compound & symmetry & theory & result \\
\hline
NaGdSiS4 & P2_1 & DFT (r2SCAN) & calculated least direct gap 2.92 eV \\
KAs4O6I & P6/mmm & hybrid DFT (HSE06) & calculated least direct gap 4.19 eV; calculated band gap with spin-orbit coupling 3.54 eV; calculated least direct gap with spin-orbit coupling 4.09 eV \\
Sr4Nb2O9 & P-1 & hybrid DFT (HSE06) & calculated least direct gap 3.15 eV; calculated band gap with spin-orbit coupling 3.04 eV \\
Hg2CdF6 & P4_2/mnm & hybrid DFT (HSE06) & calculated least direct gap 2.87 eV; calculated band gap with spin-orbit coupling 2.74 eV; calculated least direct gap with spin-orbit coupling 2.74 eV \\
Ag3TeSe3Br & R3m & r2SCAN+rVV10 & calculated least direct gap 1.34 eV; calculated band gap with spin-orbit coupling 1.02 eV \\
Ti2Mn2CoRhSi2 & P-4m2 & DFT (r2SCAN) & calculated least direct gap 0.37 eV \\
Sr2CaSnTe4 & P2/m & r2SCAN+rVV10 & calculated least direct gap 2.08 eV; calculated band gap with spin-orbit coupling 1.86 eV \\
RbUGeO5 & C2/c & hybrid DFT (HSE06) & calculated least direct gap 3.86 eV \\
RbLiOs2O8 & C2/m & hybrid DFT (HSE06) & calculated least direct gap 1.75 eV \\
Ca3RuO6 & P2_1/c & hybrid DFT (HSE06) & calculated least direct gap 1.09 eV \\
CaZnGe2O6 & C2/c & hybrid DFT (HSE06) & calculated least direct gap 4.88 eV; calculated band gap with spin-orbit coupling 4.88 eV \\
CsBiMn2Br8 & R32 & hybrid DFT (HSE06) & calculated least direct gap 3.31 eV; calculated band gap with spin-orbit coupling 2.31 eV \\
Ca2NbWN5 & Cmc21 & hybrid DFT (HSE06) & calculated least direct gap 2.93 eV; calculated band gap with spin-orbit coupling 2.74 eV; calculated least direct gap with spin-orbit coupling 2.91 eV \\
Ba2LaPaS6 & P2_1/c & r2SCAN+rVV10 & calculated least direct gap 2.33 eV; calculated band gap with spin-orbit coupling 2.11 eV \\
C22H22Cl2S2 & P-1 & r2SCAN+rVV10 & calculated least direct gap 2.79 eV \\
C10H7NS & P-1 & r2SCAN+rVV10 & calculated least direct gap 3.39 eV \\
Ca3Pu2TaN6 & C2/m & hybrid DFT (HSE06) & calculated least direct gap 0.24 eV \\
AgSe & P-1 & hybrid DFT (HSE06) & calculated least direct gap 0.83 eV; calculated band gap with spin-orbit coupling 0.57 eV; calculated least direct gap with spin-orbit coupling 0.83 eV \\
MgTi2(PO4)3 & R-3c & hybrid DFT (HSE06) & calculated least direct gap 0.46 eV \\
Cs2HgF6 & P6_3mc & DFT (r2SCAN) & calculated least direct gap 1.30 eV; calculated band gap with spin-orbit coupling 1.22 eV \\
BaAg8S5 & P2_1/m & hybrid DFT (HSE06) & calculated least direct gap 1.76 eV; calculated band gap with spin-orbit coupling 1.32 eV \\
K2YNb5O15 & P4/mbm & DFT (r2SCAN) & calculated least direct gap 2.71 eV \\
Pd(AsF6)Br & P1 & hybrid DFT (HSE06) & calculated least direct gap 1.52 eV; calculated band gap with spin-orbit coupling 1.38 eV \\
CsRbCN2 & Cm & hybrid DFT (HSE06) & calculated least direct gap 4.03 eV; calculated band gap with spin-orbit coupling 3.94 eV \\